{"formula": "NiCu5Al4 intermetallic", "sg": "#156", "case": "Sn_Al (site 1 of 4), 25% Sn", "xc": "HSE06", "remark": "doubtful", "total magnetic moment per cell [μB]": 1.208, "maximum spin magnetic moment on a single atom [μB]": 1.191}
{"formula": "Pb4AsI5", "sg": "#12", "xc": "PBEsol", "CBM effective mass [m₀]": 0.17}